Computed values

With r2SCAN, we obtain for hcp Zn in P6₃/mmc an avg. Fermi velocity vF of 15.16 10⁵ m/s, a directionally averaged bare plasma frequency of 9.244 eV, a ħω_p,ab of 8.528 eV, a c-axis unscreened plasma energy of 10.53 eV, a ρ0λ averaged over transport directions of 9.461 10⁻¹⁶ Ω m² and a product of resistivity and electron mean free path in the ab plane of 10.62 10⁻¹⁶ Ω m². In experiments on Zn (P63/mmc), the plasma energy is 10 eV and the plasma energy is 10.01 eV.